shorted PbTiO3 FeCAP (P4mm phase, (001) orientation) with SrO-terminated SrRuO3(001) on both sides, 17 cation planes thick, ending in TiO2, cubic perovskite SrRuO3 strained to fit the film, abrupt single-domain model, with Nb in place of all the outermost cations at its top interface, polarized away from the top interface, reached by spontaneous reversal from the opposite polarity, at the interface that the polarization points toward by r2SCAN+rVV10 (remark: not checked against measurements; the film reconstructed here) -> distance from the film's outermost cations to the electrode's first plane 1.94 Å, buckling of the electrode's first plane 0.29 Å, Bader charge of the nearer half of the electrode -0.41 e/nm², mean Bader charge of the film's outermost O -1.29 e, greatest height of the film's O beyond its outermost cations -0.21 Å
shorted PbZr0.5Ti0.5O3-based FeCAP (P4mm phase, (001) orientation) with Al(001) electrodes, 16 cation planes thick, ending in (Zr,Ti)O2 below and PbO above, ordered alloy, fcc Al strained to fit the film, abrupt single-domain model, polarized away from the top interface, at the interface that the polarization points away from by r2SCAN+rVV10 (remark: not checked against measurements) -> distance from the film's outermost cations to the electrode's first plane 2.73 Å, buckling of the electrode's first plane 0.85 Å, Bader charge of the nearer half of the electrode 4.68 e/nm², mean Bader charge of the film's outermost O -1.50 e, greatest height of the film's O beyond its outermost cations 0.73 Å
shorted MIM capacitor with a wurtzite Al0.86Sc0.14N(0001) dielectric and Rh(111) electrodes, 8 cation layers, chemically ordered alloy with zigzag chains of the minority cation, face-centered cubic Rh strained to fit the film, sharp single-domain model, interface from which the polarization points away by r2SCAN+rVV10 (remark: not checked against measurements) -> distance from the film's outermost cations to the electrode's first plane 2.52 Å, buckling of the electrode's first plane 0.21 Å, Bader charge of the nearer half of the electrode 1.82 e/nm², mean Bader charge of the film's outermost N -1.95 e, greatest height of the film's N beyond its outermost cations 0.72 Å
ferroelectric o-phase (Pca21) Hf0.5Zr0.5O2 (001) layer between two grounded N-terminated HfN (111) contacts, 8 cation planes thick, ordered alloy, rock-salt HfN strained to fit the film, abrupt single-domain model, polarization counted from cubic fluorite, at the interface that the polarization points away from by r2SCAN+rVV10 (remark: not checked against measurements; the electrode is strained by up to 5.3%; an electrode reconstructed) -> distance from the film's outermost cations to the electrode's first plane 3.92 Å, buckling of the electrode's first plane 0.36 Å, Bader charge of the nearer half of the electrode 2.11 e/nm², mean Bader charge of the film's outermost O -1.30 e, greatest height of the film's O beyond its outermost cations 1.24 Å
WZ AlN(0001) between (0001)-oriented ruthenium plates with no voltage across them, 8 cation planes thick, hcp Ru strained to fit the film, abrupt single-domain model, with 1/3 H added for each outermost cation at its top interface, polarized away from the top interface, at the interface that the polarization points away from by r2SCAN+rVV10 (remark: not checked against measurements) -> distance from the film's outermost cations to the electrode's first plane 2.67 Å, buckling of the electrode's first plane 0.06 Å, Bader charge of the nearer half of the electrode 3.52 e/nm², mean Bader charge of the film's outermost H -0.18 e, mean Bader charge of the film's outermost N -2.07 e, greatest height of the film's H beyond its outermost cations 2.02 Å
a shorted capacitor of polar (Pca21) Hf0.5Zr0.5O2 (001) between Ta-ended TaN(111) electrodes, 8 cation planes thick, ordered alloy, rock-salt TaN strained to fit the film, abrupt single-domain model, polarization counted from cubic fluorite, with 1/2 O removed for each outermost cation at its top interface, polarized away from the top interface, at the interface that the polarization points away from by r2SCAN+rVV10 (remark: not checked against measurements; an electrode reconstructed) -> distance from the film's outermost cations to the electrode's first plane 2.72 Å, buckling of the electrode's first plane 0.07 Å, Bader charge of the nearer half of the electrode 0.99 e/nm², mean Bader charge of the film's outermost O -1.36 e, greatest height of the film's O beyond its outermost cations 1.43 Å
(001)-oriented polar orthorhombic ZrO2 (space group Pca2_1) between short-circuited (110)-oriented molybdenum electrodes, 8 cation planes thick, bcc Mo strained to fit the film, abrupt single-domain model, polarization counted from cubic fluorite, with 1/2 F added for each outermost cation at its top interface, polarized toward the top interface, at the interface that the polarization points toward by r2SCAN+rVV10 (remark: not checked against measurements) -> distance from the film's outermost cations to the electrode's first plane 2.78 Å, buckling of the electrode's first plane 0.34 Å, Bader charge of the nearer half of the electrode 1.82 e/nm², mean Bader charge of the film's outermost F -0.82 e, mean Bader charge of the film's outermost O -1.25 e, greatest height of the film's F beyond its outermost cations 0.41 Å
short-circuited CoSi2/o-Hf0.5Zr0.5O2/CoSi2 heterostructure (polar Pca2_1 phase, Si-terminated electrodes, all layers (001)-oriented), 8 cation planes thick, ordered alloy, fluorite-type CoSi2 strained to fit the film, abrupt single-domain model, polarization counted from cubic fluorite, with 1/2 F added for each outermost cation at its top interface, polarized away from the top interface, at the interface that the polarization points away from by r2SCAN+rVV10 (remark: not checked against measurements; the electrode is strained by up to 5.1%; an electrode reconstructed) -> distance from the film's outermost cations to the electrode's first plane 3.01 Å, buckling of the electrode's first plane 0.21 Å, Bader charge of the nearer half of the electrode 6.94 e/nm², mean Bader charge of the film's outermost F -0.89 e, mean Bader charge of the film's outermost O -1.48 e, greatest height of the film's F beyond its outermost cations 1.42 Å
a shorted capacitor of wurtzite Zn0.67Mg0.33O (0001) between Al-ended NiAl(001) electrodes, 8 cation planes thick, ordered alloy with zigzag chains of the rarer cation, CsCl-type NiAl strained to fit the film, single domain, at the interface that the polarization points toward by r2SCAN+rVV10 (remark: not checked against measurements; an interface reacted; the film reconstructed here) -> distance from the film's outermost cations to the electrode's first plane 2.64 Å, buckling of the electrode's first plane 0.30 Å, Bader charge of the nearer half of the electrode 3.95 e/nm², mean Bader charge of the film's outermost O -1.50 e, greatest height of the film's O beyond its outermost cations 1.57 Å
shorted MIM capacitor with a wurtzite Al0.67Sc0.33N(0001) dielectric and Mo(110) electrodes, 8 cation planes thick, ordered alloy with zigzag chains of the rarer cation, bcc Mo strained to fit the film, abrupt single-domain model, with Pt in place of the metal of the electrode's first plane at its top interface, polarized away from the top interface, at the interface that the polarization points away from by r2SCAN+rVV10 (remark: not checked against measurements; an electrode reconstructed) -> distance from the film's outermost cations to the electrode's first plane 2.64 Å, buckling of the electrode's first plane 0.31 Å, Bader charge of the nearer half of the electrode 1.06 e/nm², mean Bader charge of the film's outermost N -1.89 e, greatest height of the film's N beyond its outermost cations 0.66 Å
a shorted capacitor of tetragonal (P4mm) BaTiO3 (001) between Al(001) electrodes, 16 cation planes thick, ending in TiO2 below and BaO above, fcc Al strained to fit the film, started as one domain, polarized away from the top interface, at the interface that the polarization points toward by r2SCAN+rVV10 (remark: not checked against measurements; an electrode reconstructed) -> distance from the film's outermost cations to the electrode's first plane 2.03 Å, buckling of the electrode's first plane 0.01 Å, Bader charge of the nearer half of the electrode 6.14 e/nm², mean Bader charge of the film's outermost O -1.47 e, greatest height of the film's O beyond its outermost cations 0.14 Å
metal-ferroelectric-metal stack of (111)-oriented Pca2_1 Hf0.5Zr0.5O2 and Rh(111) electrodes at zero bias, 6 cation planes thick, ordered alloy, fcc Rh strained to fit the film, abrupt single-domain model, polarization counted from cubic fluorite, with 1/2 O removed and 1/2 F added for each outermost cation at its top interface, polarized toward the top interface, at the interface that the polarization points toward by r2SCAN+rVV10 (remark: not checked against measurements) -> distance from the film's outermost cations to the electrode's first plane 2.62 Å, buckling of the electrode's first plane 0.21 Å, Bader charge of the nearer half of the electrode -2.78 e/nm², mean Bader charge of the film's outermost F -0.81 e, mean Bader charge of the film's outermost O -1.22 e, greatest height of the film's F beyond its outermost cations 0.20 Å
hexagonal wurtzite Al0.67Sc0.33N(0001) slab between the Ti-terminated (111) surfaces of two TiN electrodes shorted together, 8 cation planes thick, ordered alloy with zigzag chains of the rarer cation, rock-salt TiN strained to fit the film, abrupt single-domain model, with Ru in place of the metal of the electrode's first plane at its top interface, polarized away from the top interface, at the interface that the polarization points toward by r2SCAN+rVV10 (remark: not checked against measurements; the electrode is strained by up to 5.6%; an electrode reconstructed) -> distance from the film's outermost cations to the electrode's first plane 2.57 Å, buckling of the electrode's first plane 0.27 Å, Bader charge of the nearer half of the electrode 0.25 e/nm², mean Bader charge of the film's outermost N -2.23 e, greatest height of the film's N beyond its outermost cations -0.47 Å
ferroelectric o-phase (Pca21) Hf0.5Zr0.5O2 (001) layer between two grounded O-terminated IrO2 (100) contacts, 8 cation planes thick, ordered alloy, rutile IrO2 strained to fit the film, abrupt single-domain model, polarization counted from cubic fluorite, with 1/2 O removed for each outermost cation at its top interface, polarized toward the top interface, at the interface that the polarization points away from by r2SCAN+rVV10 (remark: not checked against measurements; an electrode reconstructed; the film became distorted at an interface; the film reconstructed here) -> distance from the film's outermost cations to the electrode's first plane 1.72 Å, buckling of the electrode's first plane 0.37 Å, Bader charge of the nearer half of the electrode -0.77 e/nm², mean Bader charge of the film's outermost O -1.09 e, greatest height of the film's O beyond its outermost cations 1.50 Å
wurtzite Ga0.67Sc0.33N(0001) capacitor with B-terminated TiB2(0001) electrodes under short-circuit boundary conditions, 8 cation planes thick, ordered alloy with zigzag chains of the rarer cation, AlB2-type TiB2 strained to fit the film, single domain, at the interface that the polarization points toward by r2SCAN+rVV10 (remark: not checked against measurements; the electrode is strained by up to 5.3%; an electrode reconstructed; an interface reacted) -> distance from the film's outermost cations to the electrode's first plane 2.21 Å, buckling of the electrode's first plane 0.03 Å, Bader charge of the nearer half of the electrode -4.02 e/nm², mean Bader charge of the film's outermost N -1.64 e, greatest height of the film's N beyond its outermost cations -0.66 Å
ferroelectric o-phase (Pca21) Hf0.5Zr0.5O2 (001) layer between two grounded N-terminated TiN (111) contacts, 8 cation planes thick, ordered alloy, rock-salt TiN strained to fit the film, abrupt single-domain model, polarization counted from cubic fluorite, with 1/2 O removed for each outermost cation at its top interface, polarized toward the top interface, at the interface that the polarization points away from by r2SCAN+rVV10 (remark: not checked against measurements; an electrode reconstructed) -> distance from the film's outermost cations to the electrode's first plane 3.62 Å, buckling of the electrode's first plane 0.23 Å, Bader charge of the nearer half of the electrode 2.32 e/nm², mean Bader charge of the film's outermost O -1.29 e, greatest height of the film's O beyond its outermost cations 1.33 Å
a shorted capacitor of wurtzite Zn0.67Mg0.33O (0001) between B-ended TiB2(0001) electrodes, 8 cation planes thick, ordered alloy with zigzag chains of the rarer cation, AlB2-type TiB2 strained to fit the film, abrupt single-domain model, at the interface that the polarization points toward by r2SCAN+rVV10 (remark: not checked against measurements; the electrode is strained by up to 7.3%; an electrode reconstructed) -> distance from the film's outermost cations to the electrode's first plane 2.20 Å, buckling of the electrode's first plane 0.02 Å, Bader charge of the nearer half of the electrode -3.69 e/nm², mean Bader charge of the film's outermost O -1.39 e, greatest height of the film's O beyond its outermost cations -0.71 Å
ferroelectric o-phase (Pca21) ZrO2 (001) layer between two grounded Ti-terminated TiN (111) contacts, 8 cation planes thick, rock-salt TiN strained to fit the film, abrupt single-domain model, polarization counted from cubic fluorite, with 1/2 O removed and 1/2 F added for each outermost cation at its top interface, polarized toward the top interface, at the interface that the polarization points away from by r2SCAN+rVV10 (remark: not checked against measurements) -> distance from the film's outermost cations to the electrode's first plane 2.79 Å, buckling of the electrode's first plane 0.17 Å, Bader charge of the nearer half of the electrode 5.98 e/nm², mean Bader charge of the film's outermost O -1.41 e, greatest height of the film's O beyond its outermost cations 1.64 Å
(111)-oriented polar orthorhombic ZrO2 (space group Pca2_1) between short-circuited (0001)-oriented ruthenium electrodes, 6 cation planes thick, hcp Ru strained to fit the film, abrupt single-domain model, polarization counted from cubic fluorite, with 1/2 N added for each outermost cation at its top interface, polarized away from the top interface, at the interface that the polarization points toward by r2SCAN+rVV10 (remark: not checked against measurements) -> distance from the film's outermost cations to the electrode's first plane 2.81 Å, buckling of the electrode's first plane 0.16 Å, Bader charge of the nearer half of the electrode -0.64 e/nm², mean Bader charge of the film's outermost O -1.28 e, greatest height of the film's O beyond its outermost cations 0.80 Å
shorted capacitor of wurtzite Al0.67Sc0.33N (0001) on Pt(111) and under Nb-ended NbN(111), 8 cation planes thick, ordered alloy with zigzag chains of the rarer cation, fcc Pt and rock-salt NbN strained to fit the film, abrupt single-domain model, polarized toward the top interface, at the interface that the polarization points away from by r2SCAN+rVV10 (remark: not checked against measurements; the top electrode is strained by up to 5.0%) -> distance from the film's outermost cations to the electrode's first plane 2.54 Å, buckling of the electrode's first plane 0.41 Å, Bader charge of the nearer half of the electrode 0.34 e/nm², mean Bader charge of the film's outermost N -1.85 e, greatest height of the film's N beyond its outermost cations 0.47 Å